According to HSE12s, substitutional Mn on the Co site (Mn_Co) (site 2 of 2) in Co2NiCuAl4 [No. 25] (1 out of 8) has a density of electronic states g(E) within roughly 0.4 eV on either side of the Fermi level of 0.242 states/eV per atom.

According to hybrid DFT (HSE06), Ni4AuAl3 [No. 123] has a density of electronic states g(E) within roughly 0.4 eV on either side of the Fermi level of 0.365 states/eV per atom.

At the DFT-PBEsol level, substitutional Cu on the Al site (Cu_Al) (site 2 of 5) in CoAl7 [No. 10] (1 out of 28) shows a density of electronic states g(E) within roughly 0.4 eV on either side of the Fermi level of 0.461 states/eV per atom.

According to r²SCAN+rVV10, Al substituting for Si (6-fold site) in Ni3Si4 [R-3m] (1 in 16) has a density of electronic states g(E) within roughly 0.4 eV on either side of the Fermi level of 0.303 states/eV per atom.

According to v2-sregTM, Pt2CuAl3 [No. 115] has a density of electronic states g(E) within roughly 0.4 eV on either side of the Fermi level of 0.390 states/eV per atom.

At the hybrid DFT (HSE06) level, a neutral Ga interstitial in La3GaO [P4/mmm] (25-atom cell) shows a density of electronic states g(E) within roughly 0.4 eV on either side of the Fermi level of 0.602 states/eV per atom.

At the r²SCAN+SOC level, Ge substituting for Al in V2AlC MAX phase [P63/mmc] (1 in 8) shows a density of electronic states g(E) within roughly 0.4 eV on either side of the Fermi level of 0.536 states/eV per atom.

According to rev-vdW-DF2, the neutral Nb vacancy (V_Nb) (next to 1 Ge, 4 Nb, 4 Ni and 4 Si) in Nb2Ni2GeSi [No. 99] (calculated in a cell of 24 atoms) has a density of electronic states g(E) within roughly 0.4 eV on either side of the Fermi level of 0.659 states/eV per atom.

According to rev-vdW-DF2, Ta6NbMo [No. 65] has a density of electronic states g(E) within roughly 0.4 eV on either side of the Fermi level of 1.253 states/eV per atom.

According to GFN1-xTB (tight binding), a neutral Si-on-C antisite in GeSi3C [R-3m] (40-atom cell) has a density of electronic states g(E) within roughly 0.4 eV on either side of the Fermi level of 0.098 states/eV per atom.

At the DFT (r2SCAN) level, Ag substituting for Cu in Nb5Cu4Si4 [I4/m] (1 in 12) shows a density of electronic states g(E) within roughly 0.4 eV on either side of the Fermi level of 0.320 states/eV per atom.

At the HISS level, Zr2Co [No. 140] shows a density of electronic states g(E) within roughly 0.4 eV on either side of the Fermi level of 0.678 states/eV per atom.